DFT results

[DFT (PBEsol)] Ca2TaN3 in C2/m (remark: without LO-TO splitting): highest-frequency Γ mode without LO–TO splitting = 650 cm-1
[vdW-DF3-opt1] Nb in Pm-3n: electronic density of states near the Fermi level (within about 0.2 eV) = 1.441 states/eV per atom
[vdW-DF-cx] Nb2CoNi2Si4 in P3m1: electronic density of states near the Fermi level (within about 0.2 eV) = 0.779 states/eV per atom
[HSE06 hybrid DFT] LiVOsSn in F4̄3m, cubic: electron band mass = 0.63 m_0
[DFT (PBEsol)] Hf₃In₂ in R3̄m, rhombohedral, at 1 GPa: electronic density of states near the Fermi level (within about 0.2 eV) = 0.964 states/eV per atom
[HSE06 hybrid DFT] Pt₃In in I4/mmm, tetragonal, under uniaxial strain of +2.4% in the [110] direction, other dimensions fixed: theoretical electronic band gap = 0.0 eV [experimental value: unstrained Pt3In (Cu3Au type, Pm-3m): band gap = 0 eV (a metal, no gap)]
[DFT-LDA] RuCo₂AlC in P4/mmm, tetragonal (remark: doubtful): volume = 11 Å3/atom
[SCAN] YAuTe2 in P-3m1: volume = 27 Å3/atom
[r2SCAN meta-GGA] Cs₃RbK₂Sb₂ in P3m1, trigonal: electron band mass = 0.19 m_0
[HSE06 hybrid DFT] ScAgZn2 in Fm-3m: electronic density of states near the Fermi level (within about 0.2 eV) = 0.286 states/eV per atom, Fermi-surface average of vF = 7.430 10⁵ m/s
[r2SCAN meta-GGA] FeCoAl in I4mm, tetragonal, keeping the FeCoGa lattice: electronic density of states near the Fermi level (within about 0.2 eV) = 0.502 states/eV per atom, Fermi-surface average of vF = 4.748 10⁵ m/s, spin polarization near the Fermi level = -39.84 %, maximum site-projected spin moment = 2.790 μ_B
[HSE06 hybrid DFT] NbMo₅Ir₂ in P4̄m2, tetragonal: theoretical electronic band gap = 0.0 eV